Computed values

Calculations on the Au<sub>Pd</sub> defect (12-fold site) in SrPd<sub>3</sub>P (C2/m, no. 12) (site fraction 1/18) with WC yield an electronic density of states near the Fermi level (within about 0.4 eV) of 0.407 states/eV per atom. With DFT-PBEsol, we obtain for Co2Pt2PdNi (P4mm) an electronic density of states near the Fermi level (within about 0.4 eV) of 1.254 states/eV per atom, a DOS spin polarization near E<sub>F</sub> of -50.25 % and a maximum local spin moment of 1.880 Bohr magnetons. Calculations on the Ge<sub>Rh</sub><sup>×</sup> defect (site 2 of 3) in Sr<sub>2</sub>MgRh<sub>4</sub>Ge<sub>3</sub> (P-4m2, no. 115) (30-atom supercell) with optB86b-vdW yield an electronic density of states near the Fermi level (within about 0.4 eV) of 0.468 states/eV per atom. With DFT-PBEsol, we obtain for RuAl<sub>6</sub> (Cmcm, no. 63) an electronic density of states near the Fermi level (within about 0.4 eV) of 0.280 states/eV per atom. With DFT-PBEsol, we obtain for the O<sub>i</sub><sup>×</sup> defect in MoMnIr<sub>2</sub> (P4/mmm, no. 123) (32-atom supercell) an electronic density of states near the Fermi level (within about 0.4 eV) of 0.695 states/eV per atom, a DOS spin polarization near E<sub>F</sub> of -5.42 % and a net spin magnetic moment per cell of 8.287 Bohr magnetons. Calculations on the V<sub>Ba</sub><sup>×</sup> defect in Ba<sub>2</sub>Pd<sub>3</sub>AgIn<sub>4</sub> (C222, no. 21) (30-atom supercell) with DFT-PBEsol yield an electronic density of states near the Fermi level (within about 0.4 eV) of 0.567 states/eV per atom. With HISS, we obtain for the V<sub>Sb</sub><sup>×</sup> defect in Sc<sub>2</sub>AsSb (P6<sub>3</sub>/mmc, no. 194) (32-atom supercell) an electronic density of states near the Fermi level (within about 0.4 eV) of 0.238 states/eV per atom. With r2SCAN+rVV10, we obtain for MgTi2Sn (P4/mmm) an electronic density of states near the Fermi level (within about 0.4 eV) of 0.914 states/eV per atom. Calculations on the P<sub>N</sub> defect (next to 6 Mo) in Ti<sub>2</sub>Mo<sub>6</sub>CN<sub>3</sub> (C2, no. 5) (site fraction 1/9) with OFR2 yield an electronic density of states near the Fermi level (within about 0.4 eV) of 0.506 states/eV per atom. Calculations on ZrIn<sub>2</sub>Ga (I4/mmm, no. 139) with DFT-PBEsol yield an electronic density of states near the Fermi level (within about 0.4 eV) of 0.324 states/eV per atom. With DFT-r2SCAN, we obtain for vanadium disulfide (VS<sub>2</sub>) (P4<sub>2</sub>/mnm, no. 136) an electronic density of states near the Fermi level (within about 0.4 eV) of 0.795 states/eV per atom. Calculations on the Mg<sub>Ir</sub><sup>×</sup> defect in MgIrPtZn (F-43m, no. 216) (32-atom supercell) with DFT-HSE06 yield an electronic density of states near the Fermi level (within about 0.4 eV) of 0.175 states/eV per atom. With DFT-PBEsol, we obtain for Ta<sub>4</sub>MoWO<sub>12</sub> (C2/m, no. 12) an electronic density of states near the Fermi level (within about 0.4 eV) of 0.473 states/eV per atom, a DOS spin polarization near E<sub>F</sub> of 7.31 % and a maximum local spin moment of 1.477 Bohr magnetons. With DFT-r2SCAN, we obtain for BaLaO (P4/nmm, no. 129) (remark: doubtful: it relaxed to a cell whose proportions differ from the given one's by over 8%) an electronic density of states near the Fermi level (within about 0.4 eV) of 1.088 states/eV per atom. With DFT-r2SCAN, we obtain for the Mn<sub>Mo</sub> defect in D019 MoCo<sub>3</sub> (site fraction 1/6) an electronic density of states near the Fermi level (within about 0.4 eV) of 0.893 states/eV per atom, a DOS spin polarization near E<sub>F</sub> of -16.19 %, a net spin magnetic moment per cell of 14.46 Bohr magnetons and a maximum local spin moment of 3.453 Bohr magnetons. Calculations on the Ge<sub>Ga</sub> defect in Co<sub>3</sub>GaC (Pm-3m, no. 221) (site fraction 1/7) with DFT-r2SCAN yield an electronic density of states near the Fermi level (within about 0.4 eV) of 0.738 states/eV per atom.